- GaAlO₃ (Pna2₁): a fit to the RPA's screening (on r²SCAN's bands) screening parameter 1.46 Å⁻¹
- RbNaTa₂O₆ (Amm2): a fit to the RPA's screening (on r²SCAN's bands) screening parameter 1.37 Å⁻¹
- LaZnSbO (P4/nmm): a fit to the RPA's screening (on r²SCAN's bands) screening parameter 1.27 Å⁻¹
- beta-InSe: a fit to the RPA's screening (on r²SCAN's bands) screening parameter 1.16 Å⁻¹
- ZnAlSbTe (R3m): a fit to the RPA's screening (on r²SCAN's bands) screening parameter 1.14 Å⁻¹
- Ca2ZnSi2O7 (P-421m): a fit to the RPA's screening (on r²SCAN's bands) screening parameter 1.42 Å⁻¹
- chalcopyrite LiAlTe₂: a fit to the RPA's screening (on r²SCAN's bands) screening parameter 1.11 Å⁻¹
- Zn₄B₆O₁₃ (I-43m): a fit to the RPA's screening (on r²SCAN's bands) screening parameter 1.49 Å⁻¹
- MgCdSn2P4 (I-4): a fit to the RPA's screening (on r²SCAN's bands) screening parameter 1.18 Å⁻¹
- PrGaO3 (Pnma): a fit to the RPA's screening (on r²SCAN's bands) screening parameter 1.44 Å⁻¹
- CdGaON (Pmn2₁): a fit to the RPA's screening (on r²SCAN's bands) screening parameter 1.37 Å⁻¹
- Sr₆ScAl(BO₃)₆ (R-3): a fit to the RPA's screening (on r²SCAN's bands) screening parameter 1.45 Å⁻¹